First-principles data

Task: estimate the DFT (r2SCAN) result for AgHgVO4 in Imma.
Answer: formation energy -1.41 eV per atom

Task: estimate the DFT (r2SCAN) result for FeAgSe2 in Ibam, no. 72.
Answer: bulk modulus 21 GPa